[PBEsol ΔSCF on r²SCAN+rVV10 geometries] bare TiN(100) surface, surface Ti atom (bonded to 5 N, and to O of the adsorbate; 0.1 Å below the adsorbate-free surface's top heavy atom; one of 4 alike) beside intact adsorbed Mo(CO)6, surface coverage 0.86 nm⁻² (remark: its lab check passed, but had no case like this): ΔBE(Ti 2p3/2) vs. the substrate peak = 0.16 eV